* TlInF6 (R-3), on the lattice of BiTlF6: DFT-PBEsol (remark: doubtful: it relaxed to a cell whose proportions differ from the given one's by over 8%) elastic tensor component C13 9.33 GPa, elastic tensor component C33 50.75 GPa, elastic tensor component C44 30.41 GPa, ν_VRH -0.030, isotropic aggregate VP 2.679 km/s, polycrystalline shear wave velocity 1.922 km/s